First-principles data

- HfPdAu4 (C2/m): r²SCAN product of resistivity and electron mean free path along the least favourable axis 23.1 ×10⁻¹⁶ Ω m²
- Sr5Ga9 (R-3m): r²SCAN product of resistivity and electron mean free path along the least favourable axis 115 ×10⁻¹⁶ Ω m²
- intermetallic Ti<sub>4</sub>ZnAl<sub>4</sub> (I4/mmm, No. 139): r²SCAN product of resistivity and electron mean free path along the least favourable axis 26.0 ×10⁻¹⁶ Ω m²
- rubidium cerium protactinium sulfide (Rb<sub>3</sub>Ce<sub>2</sub>PaS<sub>6</sub>) (C2/m, No. 12): r2SCAN+rVV10 product of resistivity and electron mean free path along the least favourable axis 134 ×10⁻¹⁶ Ω m², transport spin polarization P<sub>t</sub> 69 %
- intermetallic Ag<sub>6</sub>Zn<sub>7</sub> (R-3m, No. 166): r²SCAN product of resistivity and electron mean free path along the least favourable axis 21.0 ×10⁻¹⁶ Ω m²
- strontium rhodium oxide (SrRhO<sub>2</sub>) (Cmcm, No. 63): r²SCAN product of resistivity and electron mean free path along the least favourable axis 517 ×10⁻¹⁶ Ω m², transport spin polarization P<sub>t</sub> -3 %
- strontium palladium antimonide (Sr<sub>2</sub>Pd<sub>4</sub>Sb<sub>3</sub>) (Cmce, No. 64): r²SCAN product of resistivity and electron mean free path along the least favourable axis 30.4 ×10⁻¹⁶ Ω m²
- intermetallic Y<sub>2</sub>Ni<sub>2</sub>Cu (Immm, No. 71): r²SCAN product of resistivity and electron mean free path along the least favourable axis 24.7 ×10⁻¹⁶ Ω m²
- intermetallic Ti<sub>4</sub>Pd<sub>3</sub>Cu<sub>2</sub> (C2/m, No. 12): r²SCAN product of resistivity and electron mean free path along the least favourable axis 20.9 ×10⁻¹⁶ Ω m²
- Ni3PtZn4 (Pmmm): r²SCAN product of resistivity and electron mean free path along the least favourable axis 15.1 ×10⁻¹⁶ Ω m²
- sodium rhodium phosphide (Na<sub>2</sub>RhP<sub>2</sub>) (P4/mbm, No. 127): r²SCAN product of resistivity and electron mean free path along the least favourable axis 51.0 ×10⁻¹⁶ Ω m²
- Al<sub>2</sub>CoCrRh<sub>2</sub>Ti<sub>2</sub> (P-4m2, No. 115): r²SCAN product of resistivity and electron mean free path along the least favourable axis 119 ×10⁻¹⁶ Ω m², transport spin polarization P<sub>t</sub> -98 %